First-principles data

diffusion of the Ti self-interstitial along the Σ13 (510)[001] symmetric tilt grain boundary in rock-salt TiN by PBEsol (remark: not checked against measurements) => ΔE_seg (reference: same defect in bulk TiN, negative = segregation favored) -8.97 eV